DFT results

| Formula | Space group | Case | Functional | Remark | Result |
|---|---|---|---|---|---|
| monoclinic CoAg₂Sn₄ | C2/m | - | optB88-vdW | - | density of states N(E) averaged over approximately E_F ± 0.2 eV 0.375 states/eV per atom |
| tetragonal RhPdBi | P4/nmm | - | LDA | - | density of states N(E) averaged over approximately E_F ± 0.2 eV 0.529 states/eV per atom |
| orthorhombic ErFeC₂ | Amm2 | - | r2SCAN | - | density of states N(E) averaged over approximately E_F ± 0.2 eV 0.795 states/eV per atom; Fermi-surface average of v_F 1.697 10⁵ m/s; spin polarization around the Fermi energy -73.52 %; maximum site-projected spin moment 2.781 μ_B |
| tetragonal Fe₅Ir₄ | I4/mmm | shear strain of +3.6% between the [110] and [001] directions | r2SCAN | not the ground state | density of states N(E) averaged over approximately E_F ± 0.2 eV 0.908 states/eV per atom; spin polarization around the Fermi energy -4.87 %; maximum site-projected spin moment 2.834 μ_B |
| Ir3Pt2Al5 | P4/mmm | - | r2SCAN | - | density of states N(E) averaged over approximately E_F ± 0.2 eV 0.232 states/eV per atom |
| hexagonal ZrAgGa | P6₃/mmc | - | HSE06 | - | density of states N(E) averaged over approximately E_F ± 0.2 eV 0.644 states/eV per atom; isotropic shear modulus μ (Hill approximation) 51.77 GPa; isotropic Young's modulus in the Voigt–Reuss–Hill (VRH) scheme 134.8 GPa; elastic constant C11 213.0 GPa; elastic constant C12 70.36 GPa; elastic constant C13 90.17 GPa |
| orthorhombic Sc₅As₄Te | Immm | - | r2SCAN | - | density of states N(E) averaged over approximately E_F ± 0.2 eV 0.211 states/eV per atom |
| tetragonal Mg₂Pt₂ZnIn | P-4m2 | under 2 GPa | r²SCAN+D3(BJ)-ATM | - | density of states N(E) averaged over approximately E_F ± 0.2 eV 0.390 states/eV per atom |
| tetragonal Pd₇PbP₂ | I4/mmm | - | HSE06 | doubtful | density of states N(E) averaged over approximately E_F ± 0.2 eV 0.290 states/eV per atom |
| trigonal Eu₂O₃ | P-3m1 | in the Lu₂O₃ lattice | PBEsol | - | density of states N(E) averaged over approximately E_F ± 0.2 eV 1.552 states/eV per atom; spin polarization around the Fermi energy 100 %; maximum site-projected spin moment 6.012 μ_B |
| tetragonal Ti₆MoFe | I4/mmm | - | HSE06 | - | density of states N(E) averaged over approximately E_F ± 0.2 eV 0.765 states/eV per atom |
| Mn7Fe | Fm-3m | - | MS-PBEl | - | density of states N(E) averaged over approximately E_F ± 0.2 eV 1.292 states/eV per atom |